Calculated properties

We ran rev-vdW-DF2 on adsorbed NH$_{3}$ on Ir(111) with preadsorbed Cl at 7.8 atoms/nm² (in-plane cell area 1.03 nm²) (remark: the layer rearranges into a higher form than its reference, and a lower one may exist; the search may have missed a lower arrangement of the layer) and found that its net QTAIM charge on the adsorbate is 0.25 e, its work function shift upon adsorption is -0.41 eV and its largest harmonic frequency of the adsorbed species is 3204 cm-1.